crystal & symmetry & theory & remark & net spin moment [μB/atom] \\
\hline
orthorhombic Ag$_{2}$GeHfO$_{5}$ & No. 62 & r2SCAN+rVV10 & - & 0.00 \\
OsVO4 & I41md & r2SCAN+U & - & 0.00 \\
Sr2Ag2O3 & Fdd2 & HSE06 hybrid DFT & - & 0.00 \\
trigonal Fe$_{7}$O$_{18}$Ti$_{4}$ & No. 143 & r2SCAN+U & the magnetic order is undecided & 0.14 \\
orthorhombic BiO$_{6}$PtTi & No. 18 & r2SCAN+rVV10 & - & 0.00 \\
monoclinic Fe$_{2}$O$_{5}$V & No. 14 & r2SCAN+U & - & 0.00 \\
orthorhombic B$_{4}$Be$_{4}$Nb$_{3}$Ta & No. 25 & r2SCAN meta-GGA & - & 0.00 \\
orthorhombic Cu$_{3}$O$_{4}$Sr & No. 65 & r2SCAN+U & - & 0.00 \\
monoclinic Nb$_{2}$O$_{5}$Si & No. 12 & r2SCAN+rVV10 & - & 0.00 \\
monoclinic Al$_{2}$BeN$_{4}$Sn$_{2}$ & No. 4 & r2SCAN+rVV10 & - & 0.00 \\
tetragonal Co$_{3}$F$_{4}$O$_{2}$ & No. 136 & r2SCAN meta-GGA & - & 0.00 \\
FeF3 & Fd-3m & r2SCAN+U & - & 0.00 \\